DFT results

monoclinic (P21/c) ZrO2 with Cr on 12.5% of the cation sites and compensating vacancies on 3.12% of the O sites (stress-free, one quasi-random Zr28Cr4O62 cell) was studied in LDA, where its mean static dielectric constant at fixed strain equals 19.0, its minimum principal static dielectric constant (clamped, constant strain) equals 16.1, its ε$_2$^S (static, ε$_1$^S ≤ ε$_2$^S ≤ ε$_3$^S, principal values) equals 19.5 and its maximum principal static dielectric constant, strain-clamped equals 21.6.
Within r2SCAN+rVV10, a C atom (in CH3; bonded to 3 H, and to Si of the surface) of reacted InMe3 (split into C2H6FIn (with F from the slab, with no bond to the surface) and CH3 (on Si)) on F/Si(100)-(2×1) (1 ML, one F per dimer atom) (θ = 0.85 nm⁻²) (remark: other products may be lower) is found to have an interatomic distance between bonded C and H atoms of 1.09 Å, an adsorbate–substrate bond distance d(C–Si) of 1.88 Å and a height h above the top non-H atom of the adsorbate-free slab of 0.3 Å.
Within ωB97M-V/SMD//B3LYP-D4, the wet-etch reaction in which HF in water breaks the Si-Si bond of silicon modeled as a SiH$_2$(OH)-SiH$_2$OH cluster (explicit solvation by 3 further H2O, 1 mol dm⁻³ etchant, by an associative mechanism) (remark: this method missed its lab check; the change with temperature is unreliable) is found to have a maximum Gibbs energy rise from the reactants or any minimum to a later transition state at 80 °C of 73.1 kJ/mol and a log10 of the Eyring rate constant per bond (s⁻¹) at 80 °C and 1 M etchant of 2.1.
Within LAK on r2SCAN geometries, a Zn atom (bonded to 5 O; to 6 O without the defect; 2.48 Å from the defect) at interstitial H (charge +1; as a hydroxyl; nearest metals Zn at 2.5 Å, In at 2.7 Å, In at 2.7 Å, In at 2.7 Å and Zn at 2.9 Å) in amorphous In-Ga-Zn oxide (In:Ga:Zn = 2:1:3) (remark: such values missed their lab check; a learned potential made the glass; includes a lasting rearrangement of the glass) is found to have a C_Q (e²qQ/h) of ⁶⁷Zn of 25.7 MHz.